{"compound": "full-Heusler FeCo₂Ga", "system": "(001) in-plane biaxial strain of +0.8%", "method": "PBEsol", "lowest zone-centre optic mode frequency (negative when imaginary) [cm^-1]": 214.7}
{"compound": "AgSbS", "space_group": "C2/m, #12", "method": "PET-OMat-S (machine-learned potential)", "lowest zone-centre optic mode frequency (negative when imaginary) [cm^-1]": 29.47}
{"compound": "Na₂ZnSnSTe₃", "space_group": "Cm, #8", "system": "keeping the Ag₂ZnSnSTe₃ lattice", "method": "PET-OMat-S (machine-learned potential)", "lowest zone-centre optic mode frequency (negative when imaginary) [cm^-1]": 11.21}
{"compound": "MgHg₃SSe₂Te", "space_group": "Cm, #8", "system": "biaxially strained by +2.4% in the (100) plane, cell otherwise fixed", "method": "r2SCAN", "lowest zone-centre optic mode frequency (negative when imaginary) [cm^-1]": 22.20}